- tetragonal Ti₂CN (No. 123): PW91 formation energy -1.53 eV/atom
- hcp Ni (P63/mmc): r²SCAN density of states within about 0.2 eV of the Fermi level 1.654 states/eV per atom, spin polarisation near the Fermi level -83.01 %, largest spin moment on one atom 0.805 μB [observed: Ni (fcc, Fm-3m): ordered moment = 0.6 μB (for Ni, 0 K, neutron diffraction)]